Calculated properties

When Ta in place of Al at the 180° domain wall on (21-30) in wurtzite AlN (an IDB* with a kink every 2½ cells, whose step moves those kinks, charge +2, one defect per 82 Å² of wall) is calculated with r2SCAN on r2SCAN+rVV10 geometries (remark: not checked against measurements; uncorrected for its images' field, which can attract the wall), the binding energy of the defect to the domain wall, positive for attraction is 0.098 eV and the absolute energy difference between the two domains is 0.000 eV.
We ran LDA on r2SCAN+rVV10 geometries on La_Zr–V_O complex at the 180° (010) domain wall in orthorhombic Pca2_1 ZrO₂ (Pbca-like wall with tetragonal mode reversed and polar layers in registry, q = +1, defect pair at (0, 0, 0) and (-0.25, -0.25, -0.25) in the nonpolar parent cell, 3-fold coordinated O site, one pair per 54 Å² of wall) (remark: not checked against measurements; the defect changes its form as the wall passes; a layer can be half reversed, so the wall's places are only nominal; uncorrected for its images' field, which can attract the wall) and found that its binding energy of the defect to the domain wall, positive for attraction is -0.019 eV.
When substitutional Mg on the Al site at the 180° domain wall lying in the (213̄0) plane of wurtzite AlN (array of kinks spaced 2.5 cells apart on an IDB*, wall moves as the kinks move, defect of charge -1, wall area 123 Å²/defect) is calculated with PBEsol on r2SCAN+rVV10 geometries (remark: not checked against measurements; uncorrected for its images' field, which can attract the wall), the binding energy of the defect to the domain wall, positive for attraction is 0.075 eV and the absolute energy difference between the two domains is 0.000 eV.
We ran LDA on r2SCAN+rVV10 geometries on Sc in place of Al paired with a vacancy of N at the 180° domain wall on (10-10) in wurtzite AlN (the zigzag inversion boundary IDB*, charge +1, defect at (0.333, 0.667, 0) and (-0.333, 0.333, 0) of the non-polar parent's cell, one defect per 93 Å² of wall) (remark: not checked against measurements; uncorrected for its images' field, which can attract the wall) and found that its binding energy of the defect to the domain wall, positive for attraction is 0.312 eV and its absolute energy difference between the two domains is 0.000 eV.